Computed values

Crystal & Space group & Case & Theory & Remark & Result \\
\hline
the reaction H2* → 2 H* on Si-terminated PtSi(011) (axes b < a < c) precovered with 12.7 Pt per nm² & - & 1.58 nm² cell & RPBE//rev-vdW-DF2 & the layer has a lower arrangement that the search missed; the surface itself rearranges; counts from the reactant's rearranged layer; the layer is metastable; the clean surface was searched harder than the layer; it binds differently on the clean surface & transition-state energy relative to that on the clean surface, both referenced to the gas phase -0.39 eV \\
diamond cubic Si & #227 & Ge$_{Si}$-In$_{Si}$, net spin 1 μB at charge 0 and 0 μB at charge -1 & DD-r2SCAN & - & trap level E$_t$ − E$_v$ (0/−) 0.17 eV; trap depth E$_c$ − E$_t$ (0/−) 0.98 eV \\
MgSiO$_3$ (amorphous) & - & reaction Si-O + HBr → Si-Br + H-O of one molecule with one Si-O bond, at one 1.64 Å bond picked for a low transition state, with the attacked Si bonded to 4 O, and the leaving O to 2 Si and 1 Mg at angles of 124° and 130° to the bond, before the molecule comes & r2SCAN+rVV10 & a learned potential made the glass & attacked-Si Bader charge 3.24 e; Bader charge of the leaving oxygen -1.66 e \\
H$_2$O adsorbate on Rh(211) precovered with acetylacetonate (acac) at an areal density of 1.7 nm⁻² & - & 1.78 nm² cell, acac: acetylacetonate & rev-vdW-DF2 & this method missed its lab check on clean surfaces & surface binding energy of the adsorbate, E$_b$ (negative if bound) -0.88 eV \\